{"formula": "magnesium carbodiimide", "sg": "No. 58", "xc": "r2SCAN+rVV10", "density [g/cm³]": 2.58, "energy above competing phases [meV/atom]": 53, "cohesive energy [eV/atom]": 5.52}
{"formula": "BiPd2ZrS6", "sg": "No. 14", "case": "spin-unpolarized", "xc": "r2SCAN+rVV10", "formation energy [eV per atom]": -0.79}